Computed values

Calculations on H2 on (2×1) Si0.5Ge0.5(100) with the dimer dangling bonds saturated by hydrogen, one H per dimer atom (coverage 0.82 per nm², intact) with r2SCAN+rVV10 (remark: has an imaginary mode, so may not be a minimum; one random arrangement of the alloy) yield a q_ads (Bader, net) of -0.01 e and a vacuum energy level shift on adsorption of 0.00 eV.
With RPBE//rev-vdW-DF2, we obtain for the surface reaction SiCl(CH3)2_ads → Si(CH3)2_ads + Cl_ads on single-crystal Ir(111) an activation barrier relative to the adsorbed reactant of 0.52 eV.
With r2SCAN-D4//PBE0-D3(BJ), we obtain for the gas-phase reaction LaCl2(OH) → LaCl2 + OH (remark: not checked against measurements) an enthalpy of bond dissociation at 298 K of 526.3 kJ/mol.
Calculations on the etch step (*O)2SiF2 + FNO(g) → (*O)SiF3 + *ONO (FNO breaking the Si-O back bond) on α-quartz SiO2(0001) with 9.7 geminal silanols per nm² (1.44 nm² cell) with r2SCAN+rVV10 (remark: charges from the smooth valence density) yield a net Bader charge on the atoms originating from the gas, with the products adsorbed of -0.65 e.
With ωB97M-V//ωB97X-D3(BJ), we obtain for the gas-phase dissociation AlCl3(PH3)⁺ (in loosely held pieces) → AlCl2(PH3)⁺ + Cl (remark: not checked against measurements; DFT may falsely share the charge between the ion's pieces) a dissociation energy D_0 of 1.55 eV.
Calculations on Ga_{Al}-C_{O} in α-aluminum(III) oxide (charge -2, C1 symmetry, local vibrational mode: the highest of 2) with RPBE at r2SCAN's lattice (remark: its lab check passed, but had no case like this; the structure may be metastable in r2SCAN) yield a harmonic wavenumber of 1001 cm-1.
With r2SCAN ΔSCF on r2SCAN+rVV10 geometries, we obtain for an F atom (in a molecule with no bond to the surface; bonded to Cl; 2.0 Å above the adsorbate-free surface's top heavy atom) of intact adsorbed ClF3 on bare amorphous InGaZnO4 substrate (coverage 0.86 per nm²) (remark: not checked against measurements; one small patch, and a learned potential made the glass; partly dissociated, with a bond stretched by over 18%; at best metastable, as a reacted form is lower) an initial-state part of the F 1s shift (relative to F bonded to Cl in gaseous ClF3, 1.61 Å from its heavy neighbour) of -1.46 eV.
With PBEsol + dilute-defect thermodynamics, we obtain for Si vacancy in CoSi2 [Fm-3m] (remark: the same calculation in r2SCAN missed its lab check on diffusion in compounds) an effective formation energy at 300 °C in the stoichiometric crystal of 2.51 eV, an apparent activation energy of defect formation at 300 °C for a 0.2 at.% Co excess of 2.21 eV and an apparent activation energy of defect formation at 300 °C for a 0.2 at.% Si excess of 2.68 eV.
Calculations on cyclic CH2CH2CH2CH2CH2CH2CH2CH adsorbed on the Rh(211) surface with RPBE//rev-vdW-DF2 (remark: the same calculation in rev-vdW-DF2 missed its lab check) yield an energy of formation from CH4(g) and H2(g) of 7.67 eV.
Calculations on the surface reaction CH3C(O)CHCCH_ads → CH3CCHCCH_ads + O_ads on single-crystal Mo(321) with harmonic transition-state theory on r2SCAN+rVV10//rev-vdW-DF2 (remark: the same calculation in rev-vdW-DF2 missed its lab check on barriers) yield a log10 k_fwd (s⁻¹) at 200 °C of 10.4, a log10 k_fwd (s⁻¹) at 300 °C of 10.8, a log10 k_fwd (s⁻¹) at 400 °C of 11.1 and a 300 °C reverse rate constant per site at unit coverages, log10(k/s⁻¹) of -3.6.
With LAK + Boltzmann transport with a constant mean free path, we obtain for hexagonal BaSe3Ta [P6_3/mmc, no. 194] (r2SCAN structure) (remark: not checked against measurements; without dispersion, so weakly bound layers or chains may lie too far apart) a three-axis-averaged transverse orbital Δρ/ρ(0) at Bℓ = 100 T nm (ℓ the mean free path) of 0.48 %, a three-axis-averaged transverse orbital Δρ/ρ(0) at Bℓ = 1000 T nm (ℓ the mean free path) of 25 %, a relative resistivity change from orbital motion in a longitudinal magnetic field, averaged over three axes at Bℓ = 100 T nm of 0.082 % and a relative resistivity change from orbital motion in a longitudinal magnetic field, averaged over three axes at Bℓ = 1000 T nm of 3.9 %.
With HSE06, we obtain for wurtzite AlN with Li on 8.33% of the cation sites and P on 8.33% of the cation sites (stress-free, one quasi-random Al40Li4P4N48 cell) a longitudinal bulk acoustic wave velocity along the c axis, open circuit of 9.79 km/s.
Calculations on the gas-phase dissociation FeCpEt(CO)⁻ (rearranged) → FeCp(CO)⁻ + C2H5 with ωB97M-V//ωB97X-D3(BJ) (remark: not checked against measurements; the double hybrid and the other functionals disagree; spin-contaminated) yield a dissociation energy D_0 of 2.12 eV.
Calculations on Mo segregated at the Σ7 (21-30)[0001] symmetric tilt grain boundary in hcp Ru (substituting for Ru 2.7 Å from the boundary plane, one solute atom per 0.61 nm²) with r²SCAN (remark: this method missed its lab check) yield a segregation energy relative to a substitutional site in bulk Ru (negative = favorable segregation) of -0.26 eV.
Calculations on O_ad on free-standing ML MoSi2N4 with rev-vdW-DF2 (remark: not checked against measurements) yield an E^f[D^0] with O2(g) as the reservoir of 0.58 eV.
Calculations on Hf on Si's site next to Mg on Si's site in β-Si3N4 [P63/m] (charge -1, C1 but nearly Cs symmetry, local vibrational mode: the highest of 2, mostly of atoms other than the defect's Mg) with HSE06 at r2SCAN's lattice yield a harmonic wavenumber of 1228 cm-1.
With HISS + transition-state theory with r2SCAN prefactors, we obtain for O-vacancy defect in an a-In-Ga-O film composition of In:Ga = 1:2 (atomic) (180-atom sample no. 8) (remark: a learned potential made the glass; not checked against measurements; corrected for the glass's own relaxation; a lower path may be missing) a log10 D (cm²/s) at 100 °C, q = +2 of -29.6, a log10 D (cm²/s) at 200 °C, q = +2 of -23.5, a log10 D (cm²/s) at 300 °C, q = +2 of -19.6 and a log10 D (cm²/s) at 400 °C, q = +2 of -16.8.
Calculations on a Ga atom (bonded to 4 O; 2.86 Å from the defect) at an O vacancy holding one H (charge +1; as H on metal; the missing O was bonded to 3 In and 1 Ga; nearest metals In at 2.0 Å, In at 2.2 Å, In at 2.3 Å, Ga at 2.9 Å and In at 3.7 Å) in amorphous In-Ga-O with In:Ga = 3:1 with LAK on r2SCAN geometries (remark: such values missed their lab check; a learned potential made the glass) yield a ⁷¹Ga C_Q of 13.3 MHz.
Calculations on the etch step (*Si)2(*SiH)SiH + HF(g) + NH3(g) → (*Si)2(*SiH)SiF + H2(g) + NH3(g) (HF replacing H, with NH3 as the proton's relay) on Si(100)-(2×1) passivated with one H per dimer atom (two per dimer) (1.18 nm² cell) with HSE06-D3(BJ)//r2SCAN+rVV10 (remark: not checked against measurements) yield a ΔEco-ads of the two molecules prior to reaction (negative means binding) of -0.87 eV, a ΔE (separated reactants → separated products) of -0.85 eV, an energy of reaction from the isolated reactants to the adsorbed products, without desorption of -1.24 eV and a desorption energy of the two gaseous products together of 0.40 eV.
Calculations on the gas-phase dissociation SiCl3(OMe) → SiCl3 + OCH3 with r2SCAN-D4//ωB97X-D3(BJ) (remark: not checked against measurements) yield a dissociation energy at 0 K of 4.66 eV.
Calculations on gaseous CH2=CHCN (name: acrylonitrile) with ωB97M-V//ωB97X-D3(BJ) yield an ionisation energy (vertical) of 10.85 eV and an adiabatic IE of 10.61 eV.
With DD-r2SCAN, we obtain for the point defect Pt_{i} in GaN (gallium mononitride) (in its lowest form at each charge) (remark: not checked against measurements) a V_rel (q = 0) of 22.5 Å3, a dE_f/dε for biaxial strain in the (001) plane, tension positive, q = 0 of -494 meV/%, a lowest slope of formation energy vs. tensile strain among defect orientations, uniaxial stress along [100], charge 0 of -198 meV/% and a strain derivative of the defect formation energy for uniaxial stress along [100] (tensile strain positive), charge state 0, maximum over defect orientations of -103 meV/%.
Calculations on Si substituting for Al at the Σ3 (111)[1-10] symmetric tilt grain boundary in CsCl-type RhAl (substituting on the most open Al site, one solute atom per 0.61 nm²) with r²SCAN (remark: not checked against measurements) yield a bulk-to-segregation-site energy difference for the solute, substitutional in bulk RhAl as reference (negative = exothermic segregation) of -0.67 eV.
With r²SCAN, we obtain for the substitutional In-Zn pair (both on Ag sites) in cubic Ag (metallic silver) [Fm-3m, no. 225] (108-site supercell) a pair separation r(In–Zn) for the most stable structure identified of 5.03 angstrom.